Computed values

monoclinic SnGeSi6 in Pm (+0.75% shear strain between [100] and [001]) was studied in CHGNet 0.3.0 (machine-learned potential), where its lowest optical phonon at the zone centre (negative if imaginary) equals 44.98 cm⁻¹.
Within PET-OMAD-S (machine-learned potential), orthorhombic Li3Ti3Ir3SnSi2 in Imm2 (+2.25% biaxial strain in the (100) plane, other dimensions held) is found to have a lowest optical phonon at the zone centre (negative if imaginary) of 81.22 cm⁻¹.